Simulation summary

Ce in place of Hf at the 180° domain wall on (100) in polar orthorhombic (Pca21) Hf0.5Zr0.5O2, with the tetragonal pattern reversed and the polar layers in register, cations ordered in planes that alternate along c, charge 0, defect at (0, 0, 0) of the non-polar parent's cell, one defect per 51 Å² of wall
functional: LDA on r2SCAN+rVV10 geometries
remark: not checked against measurements; the wall slides freely from some places
trapping energy of the defect at the domain wall, positive if attractive: 0.229 eV

amorphous In-Ga-Zn oxide (In:Ga:Zn = 3:1:2), In atom (bonded to 4 O and 1 H; to 5 O without the defect; 2.16 Å from the defect) at an O vacancy holding one H (charge +1; as H on metal; the missing O was bonded to 2 In and 1 Ga; nearest metals Ga at 1.8 Å, In at 2.2 Å, In at 2.4 Å, Ga at 3.4 Å and Zn at 3.5 Å)
functional: LAK on r2SCAN geometries
remark: such values missed their lab check, which had only other elements; a learned potential made the glass; the sign means little, as η is near 1
¹¹⁵In NMR quadrupolar coupling parameter C_Q: 132 MHz

a shorted capacitor of polar (Pca21) Hf0.5Zr0.5O2 (001) between W(110) electrodes, 8 cation planes thick, ordered alloy, bcc W strained to fit the film, abrupt single-domain model, polarization counted from cubic fluorite, with 1/2 N added for each outermost cation at its top interface, polarized toward the top interface
functional: PBEsol with a finer k-mesh on r2SCAN+rVV10 geometries
remark: not checked against measurements; includes any change in the interface's reconstruction
ΔE vs. the stoichiometric interface (ref. N2, 0 K, uncorrected): -2.13 eV per N added

hexagonal close-packed Re, r2SCAN-relaxed structure
functional: LAK
remark: the lattice has imaginary phonons at 295 K in one or more functionals
⟨v_F⟩: 7.06 ×10⁵ m/s

SiHCH2CHCH2/RhSi(011) (MnP-type, Si-terminated, axes b < a < c)
functional: rev-vdW-DF2
net adsorbate charge (Bader partitioning of the electron density): -0.65 e
ΔWF on adsorption, 1.58 nm² per adsorbate: -0.26 eV
highest-frequency harmonic mode of the adsorbate: 2972 1/cm

gas-phase ion-pair formation e⁻ + Mo(C4H6)(CO) → Mo(CO)⁻ + 1,3-C4H6⁺ + e⁻, ligand: butadiene
functional: PBE0-D3(BJ)//ωB97X-D3(BJ)
remark: not checked against measurements; the double hybrid and the other functionals disagree; a ground state's spin is unsure
thermodynamic threshold energy at 0 K: 10.79 eV

gas-phase dissociative electron attachment e⁻ + Hacnac → CH3NHC(CH3)CHCO⁻ + CH3, parent molecule: 4-methylamino-3-penten-2-one
functional: CCSD(T)//ωB97X-D3(BJ)
remark: not checked against measurements; a ground state's spin is unsure
thermodynamic threshold energy at 0 K: 3.47 eV

oxygen interstitial (O_i) in amorphous In-Ga oxide with In:Ga = 2:1, site that forms a peroxide in charge state 0, with O–In bond lengths of 2.14 and 2.15 Å for one O and 2.27, 2.28 and 2.63 Å for the other
functional: HSE06 (relaxed in HSE06)
remark: a learned potential made the glass; not checked against measurements, and a related check on crystals missed; one site in one model; a lower form of another sort isn't counted
trap depth E_c − E_t (1-/2-): 1.28 eV
trap level E_t − E_v (1-/2-): 1.07 eV